We ran DFT-PBE on the chromium iron zirconium silicide Cr₂Fe₂Zr₂Si₅ [Ibam, No. 72] and found that its formation enthalpy is -0.55 eV/atom.
When TaAsF [P3m1] is calculated with rev-vdW-DF2, the formation enthalpy is -1.06 eV/atom.
We ran DFT (LDA) on FePdB2 [Amm2] and found that its formation enthalpy is -0.19 eV/atom.
We ran DFT (r2SCAN) on NbMo [Cmmm] and found that its formation enthalpy is -0.08 eV/atom.
When SiC (carborundum) [Imm2, No. 44] is calculated with DFT (r2SCAN) (remark: doubtful: it includes the strain energy of another functional's geometry), the formation enthalpy is 0.34 eV/atom. In experiments on SiC (phase not stated), the formation enthalpy is -65.3 kJ/mol (298 K, marked uncertain).
We ran AM05 on the Ni-Al compound Ni₃Al₄ [C2/m, No. 12] (remark: doubtful: it includes the strain energy of another functional's geometry) and found that its formation enthalpy is -0.52 eV/atom.
When Zr7N4O8 [P-1] is calculated with DFT-PBE, the formation enthalpy is -2.77 eV/atom.
When the Ni-Ga compound Ni₂Ga₃ [P3̄m1, No. 164] is calculated with DFT-PBEsol, the formation enthalpy is -0.46 eV/atom.